How well do first-principles methods describe HgCd2 (I4/mmm)?

Lattice constant c: calculated: DFT (r2SCAN) 8.669 Å | experiment: 8.607 Å (MoSi2 type)
Lattice constant a: calculated: DFT (r2SCAN) 3.978 Å | experiment: 3.965 Å (MoSi2 type)